First-principles data

Formula; Symmetry; Theory; Remark; Result
YAsO; No. 8; GGA-PBEsol; -; "lattice parameter along the a axis 5.516 Å; unit-cell parameter b 14.09 Å; unit-cell edge length c 3.909 Å"
Ti2CO; No. 141; r²SCAN; -; formation energy per atom -2.0 eV/atom
WRaF6; No. 166; PET-MAD-S 1.6 (machine-learned potential); without LO-TO splitting; highest Γ-point phonon frequency 587 cm^-1
Sb2Se5 (antimony pentaselenide); No. 12; rev-vdW-DF2; doubtful; V/N 31 Å³ per atom